fully strained Si0.75Ge0.25(001)-(2×1) on the Si lattice, H-covered, in-plane strain −1.0%, reaction SiH4(g) + H* → SiH3* + H2(g) (exchange with a surface group; the molecule's Si atom gives one of its own H atoms to the leaving group, and takes the surface's) at a surface Si atom, in-plane supercell area 2.36 nm² by r²SCAN+rVV10 (remark: one random arrangement of the alloy) → ZPE correction to the activation barrier, relative to the adsorbed state -0.11 eV, zero-point vibrational contribution to the energy of the activated complex, relative to the separated reactants -0.07 eV, ΔE_ZPE of adsorption, prior to reaction 0.04 eV, zero-point vibrational contribution to the energy of reaction, from isolated reactants to isolated products -0.10 eV
hydrogen-passivated (2×1) reconstruction of the silicon (001) surface, outside the reaction site, reaction Ge2H6(g) → GeH3* + GeH3* (dissociative adsorption; GeH3 goes to the Ge atom and GeH3 to the Si atom) at neighbouring atoms of two dimers in one row (bare Si and bare Ge), in-plane supercell area 2.36 nm² by r²SCAN+rVV10 → ZPE correction to the activation barrier, relative to the adsorbed state -0.01 eV, zero-point vibrational contribution to the energy of the activated complex, relative to the separated reactants 0.00 eV, ΔE_ZPE of adsorption, prior to reaction 0.01 eV, zero-point energy correction to the reaction energy from the separated reactants to the product 0.04 eV
otherwise H-covered Si(110), reaction SiCl3* + H* → SiCl2* + HCl(g) (elimination from an adsorbed fragment; the group's Cl leaves with the other site's H, and its Si atom bonds to that site) at two bonded surface atoms (Si-SiCl3 and Si-H), 1.25 nm² cell by r²SCAN+rVV10 → zero-point correction to the activation barrier -0.12 eV, zero-point correction to the reaction energy (to the separated products) -0.07 eV
α-cristobalite SiO2(101) with 4.9 single silanols per nm², etch step (*O)3Si(OH) + HF(g) → (*O)2SiF(OH) + *OH (HF breaking the Si-O back bond, with a neighbouring group of the surface as the proton's relay), 1.63 nm² cell by r²SCAN+rVV10 → ZPE correction to the activation energy from the adsorbed state -0.04 eV, zero-point contribution to the energy of the transition state above the separated reactants 0.05 eV, zero-point vibrational energy correction to the adsorption energy before reaction 0.09 eV, zero-point energy correction to the reaction energy, from separated reactants to product 0.09 eV
adsorbate-free Co(0001), reaction MoO2Cl2 → MoOCl2* + O* (dissociative adsorption), in-plane supercell area 0.84 nm² by r²SCAN+rVV10 (remark: other bonds change too) → zero-point correction to the activation barrier (from an intermediate) -0.02 eV, zero-point vibrational contribution to the energy of the activated complex, relative to the separated reactants -0.02 eV, zero-point energy correction to the reaction energy from the separated reactants to the product -0.01 eV
adsorbate-free Pd(111), etch step NF3(g) → F (on 3 Pd) + NF2 (on 1 Pd) (NF3 breaking its N-F bond), 1.05 nm² slab cell by r²SCAN+rVV10 (remark: r2SCAN+rVV10's magnetism here may be an artefact) → ZPE correction to the activation energy from the adsorbed state -0.05 eV, zero-point contribution to the energy of the transition state above the separated reactants -0.04 eV, zero-point vibrational energy correction to the adsorption energy before reaction 0.01 eV, zero-point energy correction to the reaction energy, from separated reactants to product -0.04 eV
H-covered Si(001)-2×1, with one P atom just under the site, reaction Si2H6(g) + H* → SiH3* + SiH4(g) (exchange with a surface group; the molecule's Si atom gives one of its own H atoms to the leaving group, and takes the surface's) at a surface Si atom, 2.36 nm² cell by r²SCAN+rVV10 → ZPE correction to the activation barrier, relative to the adsorbed state -0.05 eV, zero-point vibrational contribution to the energy of the activated complex, relative to the separated reactants -0.01 eV, ΔE_ZPE of adsorption, prior to reaction 0.04 eV, zero-point vibrational contribution to the energy of reaction, from isolated reactants to isolated products -0.01 eV
H-covered 2×2 GaP(001) surface, reaction Ga(CH3)3(g) + H* → Ga(CH3)2* + CH4(g) (exchange with a surface group; the molecule's C atom bonds to the surface group's H atom, and the rest of the molecule stays on the surface) at a surface P atom, each dimer carrying one hydrogen atom, supercell area 1.18 nm² by r²SCAN+rVV10 → ZPE correction to the activation barrier, relative to the adsorbed state -0.07 eV, zero-point vibrational contribution to the energy of the activated complex, relative to the separated reactants -0.02 eV, ΔE_ZPE of adsorption, prior to reaction 0.04 eV, zero-point vibrational contribution to the energy of reaction, from isolated reactants to isolated products 0.07 eV
Ge(111), with one H on each top Ge atom, etch step (*Ge)3GeH + HBr(g) → (*Ge)3GeBr + H2(g) (HBr replacing H), 1.25 nm² cell by r²SCAN+rVV10 → zero-point energy correction to the barrier relative to the adsorbed reactant -0.03 eV, zero-point energy difference, transition state minus isolated reactants -0.01 eV, ΔZPE_ads (before reaction) 0.02 eV, vibrational zero-point energy of the separated products relative to that of the separated reactants -0.07 eV
Au(111) with 3.4 Cl per nm² on its terrace, etch step *AuCl + *Cl → AuCl2(g) (the Au is an adatom, and takes Cl from the terrace), 1.16 nm² cell by r²SCAN+rVV10 (remark: the saddle may be that of another motion) → zero-point correction to the activation barrier 0.00 eV
β-Si3N4(0001) with NH2 and NH coverages of 6.0 and 6.0 nm⁻², etch step (*N)2(*NH)GeF + HCl(g) → (*N)2GeClF···*NH2 (HCl adding across the Ge-N back bond (to *NH); Ge in place of the reacting Si atom), A_cell = 1.50 nm² by r²SCAN+rVV10 (remark: a proton is already shared or passed in the adsorbed state) → zero-point energy correction to the barrier relative to the adsorbed reactant -0.14 eV, ΔZPE_ads (before reaction) 0.14 eV
bare monoclinic HfO2(-111), ligand transfer O* + CCl4 → O-CCl3* + Cl*, which hands Cl to a top Hf atom (originally bonded to 6 O), 1.31 nm² cell by r²SCAN+rVV10 (remark: the saddle may be that of another motion) → ZPE correction to the activation energy from the adsorbed state -0.02 eV, zero-point contribution to the energy of the transition state above the separated reactants 0.01 eV
pristine wurtzite ZnO(10-10), ligand transfer O* + CF4 → O-CF3* + F*, which hands F to a top Zn atom (originally bonded to 3 O), 1.34 nm² slab cell by r²SCAN+rVV10 → ZPE correction to the activation energy from the adsorbed state -0.05 eV, zero-point contribution to the energy of the transition state above the separated reactants -0.03 eV, zero-point vibrational energy correction to the adsorption energy before reaction 0.02 eV, zero-point energy correction to the reaction energy, from separated reactants to product 0.00 eV
otherwise clean Si(001)-2×1, with one C atom just under the site, reaction PH2* → PH* + H* (decomposition of an adsorbed fragment; the group's H moves to a surface Si atom that is three or more bonds from its site, and its P atom bonds to a surface Si atom that is two bonds from its site) at the two atoms of one dimer (Si-PH2 and Si-H), 2.36 nm² cell by r²SCAN+rVV10 → zero-point correction to the activation barrier (from an intermediate) -0.11 eV
non-crystalline InGaZnO4 bearing 6.9 surface OH groups per nm², reaction O-H* + SiCl4 → O-SiCl3* + HCl (first ligand exchange), A_cell = 1.16 nm² by r²SCAN+rVV10 (remark: one patch of a glass that a learned potential made) → ZPE correction to the activation energy relative to the adsorbed state -0.03 eV, zero-point correction to ETS − E(separated reactants) 0.02 eV, ΔE_ZPE for reactant adsorption before reaction 0.05 eV, vibrational zero-point energy of the separated products relative to the separated reactants -0.09 eV
clean Ge(001) 2×1, reaction SiH4(g) → SiH3* + H* (dissociative adsorption; SiH3 goes to the Sn atom and H to the Ge atom) at neighbouring atoms of two dimers in one row (bare Ge and bare Sn), in-plane supercell area 2.56 nm² by r²SCAN+rVV10 → ZPE correction to the activation barrier, relative to the adsorbed state -0.06 eV, zero-point vibrational contribution to the energy of the activated complex, relative to the separated reactants -0.02 eV, ΔE_ZPE of adsorption, prior to reaction 0.03 eV, zero-point energy correction to the reaction energy from the separated reactants to the product 0.03 eV
bare Mo(110), reaction F* + SiMe3* → SiMe3F (ligand's removal by a reducing agent's fragment; following SiMe3F → SiMe3* + F*; the grafted Si is bonded to three Mo of the surface), 1.12 nm² cell by r²SCAN+rVV10 → zero-point correction to the activation barrier 0.01 eV, zero-point vibrational energy (ZPVE) correction to the reaction energy for forming the separated products 0.04 eV
bare MgO(100), ligand transfer O* + CCl4 → O-CCl3* + Cl*, which hands Cl to a top Mg atom (originally bonded to 5 O), 1.41 nm² cell by r²SCAN+rVV10 (remark: a structure isn't fully relaxed; its electronic state is in doubt; the saddle may be that of another motion) → ZPE correction to the activation energy from the adsorbed state -0.02 eV, zero-point contribution to the energy of the transition state above the separated reactants 0.00 eV
Pt(111) with 3.7 Cl per nm² on its terrace, etch step *PtCl + *Cl → PtCl2(g) (the Pt is an adatom, and takes Cl from the terrace), 1.07 nm² cell by r²SCAN+rVV10 (remark: its electronic state is in doubt; the saddle may be that of another motion) → zero-point correction to the activation barrier -0.01 eV
adsorbate-free Ru(0001), reaction Ru(dmbd)(CO)3 → C9H9O3Ru* + H* (dissociative adsorption; dmbd = 2,3-dimethylbutadiene), in-plane supercell area 1.01 nm² by r²SCAN+rVV10 → ZPE correction to the activation barrier, relative to the adsorbed state -0.20 eV, zero-point vibrational contribution to the energy of the activated complex, relative to the separated reactants -0.19 eV, ΔE_ZPE of adsorption, prior to reaction 0.00 eV
(001)-(2×1) surface of Si0.25Ge0.75, hydrogen-terminated away from the reaction site, reaction Si2H6(g) → SiH3* + SiH3* (dissociative adsorption) at the two atoms of one dimer (bare Si and bare Si), in-plane supercell area 2.51 nm² by r²SCAN+rVV10 (remark: one random arrangement of the alloy) → ZPE correction to the activation barrier, relative to the adsorbed state -0.06 eV, zero-point vibrational contribution to the energy of the activated complex, relative to the separated reactants -0.03 eV, ΔE_ZPE of adsorption, prior to reaction 0.03 eV, zero-point energy correction to the reaction energy from the separated reactants to the product 0.04 eV
GaN(0001), with three Cl for every four top Ga atoms, etch step *GaCl + *N + HF(g) + HF(g) → *GaCl-F + *N-H + HF(g) (HF splitting its H-F bond over GaCl and N, with a second HF as the proton's relay), at a site where one N atom starts bonded to Ga at 1.93, Ga at 1.94, Ga at 1.95, Ga at 1.98 Å, 1.05 nm² cell by r²SCAN+rVV10 (remark: other bonds change too; the polar slab has an unscreened field; the saddle covers only a later part of the step) → ZPE correction to the activation energy from the adsorbed state -0.04 eV, zero-point contribution to the energy of the transition state above the separated reactants 0.04 eV
otherwise bare Si(001)-(2×1) with one Sb atom immediately beneath the site, reaction H* + H* → H2(g) (recombinative desorption) at the two atoms of one dimer (Si-H and Si-H), in-plane supercell area 2.36 nm² by r²SCAN+rVV10 → zero-point correction to the activation barrier -0.10 eV, zero-point vibrational energy (ZPVE) correction to the reaction energy for forming the separated products -0.16 eV
hydroxylated (0001) surface of α-Al2O3 with a bridging OH density of 15.3 nm⁻², reaction O-H* + O-GaEt2* → (O)2GaEt* + C2H6 (later ligand exchange; following O-H* + GaEt3 → O-GaEt2* + C2H6; the grafted Ga is bonded to one O and one OH of the surface), in-plane supercell area 1.37 nm² by r²SCAN+rVV10 → zero-point correction to the activation barrier -0.12 eV, zero-point vibrational energy (ZPVE) correction to the reaction energy for forming the separated products 0.00 eV
bare AlN(10-10), reaction Hf(NMe2)4 → Hf(NMe2)3* + NMe2* (dissociative adsorption), 0.93 nm² cell by r²SCAN+rVV10 (remark: crowded by its periodic images; the saddle covers only a later part of the step) → ZPVE correction to the barrier height, referenced to the path's starting point -0.03 eV, zero-point vibrational contribution to the energy of the activated complex, relative to the separated reactants 0.00 eV